As measured, PbTe (Fm-3m) has a density of 8.15 g/cm³ (altaite, 298 K). LAK predicts that rock-salt PbTe (Fm-3m) has a D_calc of 7.35 g/cm3.

r2SCAN gives Mn3Na2O7 (P-1) a D_calc of 3.95 g/cm3, an energy above the lowest-energy combination of other phases of -62 meV per atom and an E_coh of 4.70 eV/atom.

Measurements on ZnCu2SiS4 (wurtz-stannite, Pmn21) find a density of 3.968 g/cm³ (300 K, X-ray). r2SCAN gives stannite ZnCu2SiS4 a D_calc of 4.05 g/cm3, an energy above the lowest-energy combination of other phases of -12 meV per atom and an E_coh of 3.89 eV/atom.

r²SCAN+rVV10 gives SrGa12O19 (P63/mmc) a D_calc of 6.20 g/cm3, an energy above the lowest-energy combination of other phases of -14 meV per atom and an E_coh of 5.13 eV/atom.

r2SCAN gives Hg2MgTe3 (Imm2) a D_calc of 6.41 g/cm3, an energy above the lowest-energy combination of other phases of 13 meV per atom and an E_coh of 2.05 eV/atom.

r²SCAN+rVV10 gives In3CuPd2Er3 (P-62m) a D_calc of 10.13 g/cm3, an energy above the lowest-energy combination of other phases of -22 meV per atom and a N(EF) of 0.56 per eV per atom.

As measured, SnP (I4mm) has a density of 5.68 g/cm³ (GeP type, tetragonal, high-pressure phase quenched to ambient, powder X-ray diffraction). r²SCAN+rVV10 predicts that tetragonal SnP has a D_calc of 5.63 g/cm3, an energy above the lowest-energy combination of other phases of 16 meV per atom, an E_coh of 3.55 eV/atom and a N(EF) of 0.24 per eV per atom.

r²SCAN+rVV10 predicts that ordered Mg0.75Zn0.25O (Pm-3m) has a D_calc of 4.49 g/cm3, an energy above the lowest-energy combination of other phases of 17 meV per atom and an E_coh of 4.98 eV/atom.

r2SCAN gives ZrGeSb (P4/nmm) a D_calc of 7.45 g/cm3, an energy above the lowest-energy combination of other phases of 3 meV per atom, an E_coh of 4.68 eV/atom and a N(EF) of 0.32 per eV per atom.

In experiments on GeF2 (P212121), the density is 3.64 g/cm³ (orthorhombic, 298 K) and the cohesive energy is 4.19 eV per atom (heats of formation). r²SCAN+rVV10 predicts that GeF2 (P212121) has a D_calc of 4.02 g/cm3, an energy above the lowest-energy combination of other phases of 21 meV per atom and an E_coh of 4.15 eV/atom.

r2SCAN gives Nb10C7 (C2/m) a D_calc of 7.60 g/cm3, an energy above the lowest-energy combination of other phases of 46 meV per atom, an E_coh of 7.53 eV/atom and a N(EF) of 0.34 per eV per atom.

r²SCAN+U gives Cu2KH3P2O8F2 (C2/m) a D_calc of 3.32 g/cm3 and an energy above the lowest-energy combination of other phases of 2 meV per atom.

r²SCAN+rVV10 gives Sc3BiTe2 (Immm) a D_calc of 6.45 g/cm3, an energy above the lowest-energy combination of other phases of 49 meV per atom, an E_coh of 4.52 eV/atom and a N(EF) of 0.62 per eV per atom.

r²SCAN+U predicts that MgMnTiO4 (P4322) has a D_calc of 4.02 g/cm3 and an energy above the lowest-energy combination of other phases of 40 meV per atom.

r2SCAN predicts that Zr4GeC3 (P63/mmc) has a D_calc of 6.62 g/cm3, an energy above the lowest-energy combination of other phases of -3 meV per atom, an E_coh of 7.16 eV/atom and a N(EF) of 0.24 per eV per atom.

r²SCAN+rVV10 predicts that Be2Ni3Si (P-3m1) has a D_calc of 6.53 g/cm3, an energy above the lowest-energy combination of other phases of 4 meV per atom, an E_coh of 5.05 eV/atom and a N(EF) of 0.47 per eV per atom.